Calculated properties

Calculations on Pd2AgZn9 (P4/mmm) with DFT-r2SCAN yield a bare Drude plasma energy of 8.23 eV, a smallest principal value of unscreened ħω_p of 8.03 eV, a first (lowest) plasmon energy of 12.73 eV, a quasi-static Q$_{LSPR}$ (−ε$_{1}$/ε$_{2}$) at 633 nm of 0.96, a solar absorptance of an opaque sample of 21 % and a daylight transmittance of a 10 nm film of 27 %.

Calculations on BaZnAs$_{2}$ (Cmcm) with r²SCAN+rVV10 yield a bare Drude plasma energy of 4.85 eV, a smallest principal value of unscreened ħω_p of 0.83 eV, a first (lowest) plasmon energy of 12.03 eV, a solar absorptance of an opaque sample of 51 %, a daylight transmittance of a 10 nm film of 44 % and a spectral width of the indefinite-permittivity range of 1.33 eV.

Calculations on Mg$_{6}$Cu$_{2}$Ag (Immm) with DFT-r2SCAN yield a bare Drude plasma energy of 5.10 eV, a smallest principal value of unscreened ħω_p of 4.77 eV, a first (lowest) plasmon energy of 10.66 eV, a quasi-static Q$_{LSPR}$ (−ε$_{1}$/ε$_{2}$) at 633 nm of 1.9, a solar absorptance of an opaque sample of 16 % and a daylight transmittance of a 10 nm film of 25 %.

Calculations on Pd$_{3}$Cu$_{2}$In$_{2}$ (C2/m) with DFT-r2SCAN yield a bare Drude plasma energy of 7.24 eV, a smallest principal value of unscreened ħω_p of 6.56 eV, a quasi-static Q$_{LSPR}$ (−ε$_{1}$/ε$_{2}$) at 633 nm of 0.91, a solar absorptance of an opaque sample of 29 %, a daylight transmittance of a 10 nm film of 42 % and a spectral width of the indefinite-permittivity range of 0.00 eV.

Calculations on ZrV$_{6}$P$_{4}$ (P$\bar{6}$m2) with DFT-r2SCAN yield a bare Drude plasma energy of 2.06 eV, a smallest principal value of unscreened ħω_p of 1.83 eV, a first (lowest) plasmon energy of 20.87 eV, a solar absorptance of an opaque sample of 42 %, a daylight transmittance of a 10 nm film of 20 % and a spectral width of the indefinite-permittivity range of 0.00 eV.

Calculations on NiNbSrAs₂ (I4̄m2) with DFT-r2SCAN yield a bare Drude plasma energy of 2.36 eV, a smallest principal value of unscreened ħω_p of 1.82 eV, a first (lowest) plasmon energy of 15.86 eV, a solar absorptance of an opaque sample of 60 %, a daylight transmittance of a 10 nm film of 29 % and a spectral width of the indefinite-permittivity range of 0.00 eV.

With DFT-r2SCAN, we obtain for La$_{2}$Rh$_{3}$Ga (R$\bar{3}$m) a bare Drude plasma energy of 3.74 eV, a smallest principal value of unscreened ħω_p of 3.55 eV, a first (lowest) plasmon energy of 12.78 eV, a solar absorptance of an opaque sample of 43 %, a daylight transmittance of a 10 nm film of 20 % and a spectral width of the indefinite-permittivity range of 0.00 eV.

Calculations on MgAuGa$_{2}$ (Cmcm) with DFT-r2SCAN yield a bare Drude plasma energy of 6.44 eV, a smallest principal value of unscreened ħω_p of 5.14 eV, a first (lowest) plasmon energy of 13.26 eV, a quasi-static Q$_{LSPR}$ (−ε$_{1}$/ε$_{2}$) at 633 nm of 0.21, a solar absorptance of an opaque sample of 32 % and a daylight transmittance of a 10 nm film of 15 %.

With DFT-r2SCAN, we obtain for Zr$_{5}$Ge$_{2}$Si$_{2}$ (Cmce) a bare Drude plasma energy of 2.64 eV, a smallest principal value of unscreened ħω_p of 2.33 eV, a first (lowest) plasmon energy of 17.43 eV, a solar absorptance of an opaque sample of 48 %, a daylight transmittance of a 10 nm film of 28 % and a spectral width of the indefinite-permittivity range of 0.00 eV.

Calculations on MoB3 (R-3m) with DFT-r2SCAN yield a bare Drude plasma energy of 3.01 eV, a smallest principal value of unscreened ħω_p of 2.96 eV, a solar absorptance of an opaque sample of 53 %, a daylight transmittance of a 10 nm film of 26 %, a spectral width of the indefinite-permittivity range of 0.00 eV and an average interband ε₂ between 800 and 2500 nm of 16.

Calculations on Ba2Ge2Bi (P4/mbm) with r²SCAN+rVV10 yield a bare Drude plasma energy of 2.91 eV, a smallest principal value of unscreened ħω_p of 2.79 eV, a first (lowest) plasmon energy of 11.54 eV, a quasi-static Q$_{LSPR}$ (−ε$_{1}$/ε$_{2}$) at 633 nm of 0.09, a solar absorptance of an opaque sample of 49 % and a daylight transmittance of a 10 nm film of 29 %.

With DFT-r2SCAN, we obtain for MgTi$_{2}$W (P4/mmm) a bare Drude plasma energy of 3.48 eV, a smallest principal value of unscreened ħω_p of 2.87 eV, a first (lowest) plasmon energy of 15.09 eV, a solar absorptance of an opaque sample of 44 %, a daylight transmittance of a 10 nm film of 21 % and a spectral width of the indefinite-permittivity range of 0.00 eV.

With DFT-r2SCAN, we obtain for Rh$_{2}$TaGe (Cmcm) a bare Drude plasma energy of 3.72 eV, a smallest principal value of unscreened ħω_p of 2.34 eV, a first (lowest) plasmon energy of 20.85 eV, a solar absorptance of an opaque sample of 47 %, a daylight transmittance of a 10 nm film of 18 % and a spectral width of the indefinite-permittivity range of 0.00 eV.

Calculations on CeIrAlH$_{2}$ (P6$_{3}$/mmc) with DFT-r2SCAN yield a bare Drude plasma energy of 2.94 eV, a smallest principal value of unscreened ħω_p of 2.55 eV, a first (lowest) plasmon energy of 15.26 eV, a quasi-static Q$_{LSPR}$ (−ε$_{1}$/ε$_{2}$) at 633 nm of 0.04, a solar absorptance of an opaque sample of 53 % and a daylight transmittance of a 10 nm film of 49 %.

Calculations on perovskite CaPdH3 (Pm-3m) with DFT-r2SCAN yield a bare Drude plasma energy of 5.76 eV, a first (lowest) plasmon energy of 11.35 eV, a quasi-static Q$_{LSPR}$ (−ε$_{1}$/ε$_{2}$) at 633 nm of 1.8, a solar absorptance of an opaque sample of 35 %, a daylight transmittance of a 10 nm film of 74 % and an average interband ε₂ between 800 and 2500 nm of 8.2.

With DFT-r2SCAN, we obtain for HfZr$_{6}$Ti$_{2}$ (P6/mmm) a bare Drude plasma energy of 3.73 eV, a smallest principal value of unscreened ħω_p of 3.50 eV, a first (lowest) plasmon energy of 8.35 eV, a solar absorptance of an opaque sample of 40 %, a daylight transmittance of a 10 nm film of 16 % and a spectral width of the indefinite-permittivity range of 0.00 eV.

With DFT-r2SCAN, we obtain for Al₈Fe₄Nd (I4/mmm) a bare Drude plasma energy of 3.84 eV, a smallest principal value of unscreened ħω_p of 3.11 eV, a first (lowest) plasmon energy of 16.83 eV, a solar absorptance of an opaque sample of 44 %, a daylight transmittance of a 10 nm film of 27 % and a spectral width of the indefinite-permittivity range of 0.00 eV.

With DFT-r2SCAN, we obtain for Y2PtSi2 (P4/mbm) a bare Drude plasma energy of 1.80 eV, a smallest principal value of unscreened ħω_p of 1.70 eV, a first (lowest) plasmon energy of 14.99 eV, a solar absorptance of an opaque sample of 52 %, a daylight transmittance of a 10 nm film of 20 % and a spectral width of the indefinite-permittivity range of 0.00 eV.

Calculations on WNi4Pt (F-43m) with DFT-r2SCAN yield a bare Drude plasma energy of 3.34 eV, a first (lowest) plasmon energy of 17.54 eV, a quasi-static Q$_{LSPR}$ (−ε$_{1}$/ε$_{2}$) at 633 nm of 0.18, a solar absorptance of an opaque sample of 33 %, a daylight transmittance of a 10 nm film of 11 % and an average interband ε₂ between 800 and 2500 nm of 71.

Calculations on ordered AgIn$_{0.5}$Ga$_{0.5}$ (R3m) with DFT-r2SCAN yield a bare Drude plasma energy of 8.32 eV, a smallest principal value of unscreened ħω_p of 7.48 eV, a first (lowest) plasmon energy of 10.25 eV, a quasi-static Q$_{LSPR}$ (−ε$_{1}$/ε$_{2}$) at 633 nm of 1.4, a solar absorptance of an opaque sample of 17 % and a daylight transmittance of a 10 nm film of 20 %.

With DFT-r2SCAN, we obtain for Ba$_{3}$Au$_{2}$In$_{7}$ (R$\bar{3}$m) a bare Drude plasma energy of 4.45 eV, a smallest principal value of unscreened ħω_p of 4.13 eV, a first (lowest) plasmon energy of 10.14 eV, a quasi-static Q$_{LSPR}$ (−ε$_{1}$/ε$_{2}$) at 633 nm of 0.54, a solar absorptance of an opaque sample of 33 % and a daylight transmittance of a 10 nm film of 27 %.

With DFT-r2SCAN, we obtain for AgGaSn$_{2}$ (P4/mmm) a bare Drude plasma energy of 8.49 eV, a smallest principal value of unscreened ħω_p of 6.63 eV, a first (lowest) plasmon energy of 12.89 eV, a quasi-static Q$_{LSPR}$ (−ε$_{1}$/ε$_{2}$) at 633 nm of 0.92, a solar absorptance of an opaque sample of 17 % and a daylight transmittance of a 10 nm film of 11 %.

With DFT-r2SCAN, we obtain for MgFeRh$_{2}$ (P4/mmm) a bare Drude plasma energy of 5.04 eV, a smallest principal value of unscreened ħω_p of 4.71 eV, a first (lowest) plasmon energy of 15.30 eV, a solar absorptance of an opaque sample of 41 %, a daylight transmittance of a 10 nm film of 15 % and a spectral width of the indefinite-permittivity range of 0.00 eV.

Calculations on HgPt$_{2}$Se$_{3}$ (P$\bar{3}$m1) with DFT-r2SCAN yield a bare Drude plasma energy of 1.72 eV, a smallest principal value of unscreened ħω_p of 1.35 eV, a solar absorptance of an opaque sample of 51 %, a daylight transmittance of a 10 nm film of 25 % and an average interband ε₂ between 800 and 2500 nm of 24.